Simulation summary

rock-salt ClLi was studied in r2SCAN, where its unit-cell edge length a equals 5.113 angstrom. In experiments on it, a = 5.14 Å (rock-salt, 323 K, salt in PDMS foam, dry N2, partly dehydrated, in situ XRD).